At the GW (G₀W₀@r2SCAN) level, B4P3Sb [I-42m, tetragonal] shows a theoretical band gap Eg of 1.70 eV. At the BEEF-vdW level, Pd2MnTe4 [I41/amd] shows a density of states within about 0.4 eV of the Fermi energy of 0.664 states/eV per atom, a spin polarization near EF of -12.72 % and a largest atomic spin magnetic moment of 3.113 μB. At the HSE06 level, PdPtIn2 intermetallic [P4/mmm, tetragonal] shows a theoretical band gap Eg of 0.00 eV. According to LAK, the neutral point defect V_P (site 1 of 4) in indium aluminum phosphide (InAl3P4) [R3m, rhombohedral] (relative to the pure elements, supercell of 32 atoms) (remark: doubtful: it includes the strain energy of another functional's geometry) has a ΔEf of 2.72 eV. At the PET-OMAD-S (machine-learned potential) level, Al5InP2As3Sb [Pmm2, orthorhombic] shows a volume per atom of 23.7 Å³ per atom. According to HSE06, the (10-10) face of tantalum chromium aluminum carbide (TaCrAlC) [P63mc, hexagonal] (10.3 Å slab) has a theoretical band gap Eg of 0.00 eV. According to PBEsol, the (010) surface of Hf2ZrIn3 [Cmmm] (19.7 Å film) has a work function φ of 3.96 eV. According to rVV10, the neutral point defect V_Mo in titanium molybdenum boride (TiMoB4) [P6/mmm, hexagonal] (relative to the pure elements, supercell of 24 atoms) (remark: doubtful: it includes the strain energy of another functional's geometry) has a ΔEf of 0.46 eV. At the PBEsol level, the neutral point defect V_Pd in Pd4Ni5 intermetallic [I4/mmm, tetragonal] (in the nickel-rich limit, using a cell of 27 atoms) shows a ΔEf of 1.83 eV. At the r2SCAN+rVV10 level, the (11-20) face of Hf2NiCu3Al2 intermetallic [P3m1, trigonal] (8.3 Å slab) shows a density of states within about 0.2 eV of the Fermi energy of 0.669 states/eV per atom. According to HSE06, the neutral point defect V_Mg in potassium sodium magnesium phosphide (KNaMg2P2) [P4mm, tetragonal] (24-site supercell) (remark: doubtful: the moment doesn't fit the electron count, so bands are partly filled on this k-mesh) has a theoretical maximum bandgap in the neighbourhood of the Fermi energy of 1.164 eV, a theoretical occupied-unoccupied gap of 0.000 eV, a total spin magnetic moment of the cell of 1.75 μB and a largest atomic spin magnetic moment of 0.215 μB. At the r2SCAN level, the (100) face of Ag2In2Sn intermetallic [P4/mbm, tetragonal] (12.3 Å slab) (remark: doubtful) shows a density of states within about 0.2 eV of the Fermi energy of 0.381 states/eV per atom. At the HSE06 level, the point defect Ge_Al (site 3 of 4) in Al2PAs [R3, rhombohedral] (on 1 of 16 sublattice sites) shows a total spin magnetic moment of the cell of 1 μB and a largest atomic spin magnetic moment of 0.109 μB. According to BEEF-vdW, a neutral F interstitial in BaSrBiF2 [I4mm] (25-atom cell) (remark: doubtful: the average over energy may be far from the value at the Fermi level itself, and can even change the other way) has a density of states within about 0.4 eV of the Fermi energy of 0.085 states/eV per atom. At the r2SCAN+D3(BJ) level, the point defect Ge_Al in strontium thioaluminate (SrAl2S4) [Cccm, orthorhombic] (on 1 of 12 sublattice sites) shows a theoretical maximum bandgap in the neighbourhood of the Fermi energy of 2.006 eV and a theoretical occupied-unoccupied gap of 0.446 eV. According to PBEsol, the (100) face of TiGeO4 [I-4m2, tetragonal] (3.7 Å slab) has an electron affinity χ of 4.65 eV. At the HSE06 level, the point defect B_Si (site 1 of 2) in MoSi7C8 [I-4m2, tetragonal] (on 1 of 14 sublattice sites) shows a density of states within about 0.4 eV of the Fermi energy of 0.068 states/eV per atom, a spin polarization near EF of 99.85 %, a total spin magnetic moment of the cell of 3 μB and a largest atomic spin magnetic moment of 0.866 μB. According to HISS, the (11-20) surface of VMoMnFeAl [R3m] (4.1 Å film) (remark: doubtful: it includes the strain energy of another functional's geometry) has a surface energy γ of 3.06 J/m2. At the r2SCAN level, the (10-10) face of FeCo4Pt intermetallic [P6/mmm, hexagonal] (13.8 Å slab) shows a magnetization M of 1.83 Bohr magnetons per atom. At the PBEsol level, the (010) face of Si5CGe4 [Cm, monoclinic] (3.7 Å slab) shows a theoretical minimum vertical band gap of 1.025 eV. At the vdW-DF3-opt2 level, Y3TaPt12 intermetallic [P4/mmm, tetragonal] shows a density of states within about 0.4 eV of the Fermi energy of 0.470 states/eV per atom. At the PBEsol+DMFT level, the point defect Ni_Ta in LiNbO3-type lithium tantalate (on 1 of 8 sublattice sites) shows a max. long-lived d moment (PM state) of 0.272 μB and a maximum equal-time d-shell moment of 1.274 μB. According to LDA, the (100) surface of Ag4Zn5 [I4/mmm] (8.2 Å film) (remark: doubtful: it includes the strain energy of another functional's geometry) has a surface energy γ of 1.65 J/m2. At the MACE-MPA-0 (machine-learned potential) level, lanthanum bismuth telluride (La3Bi2Te) [P-3m1, trigonal] shows a bulk modulus of 48 GPa.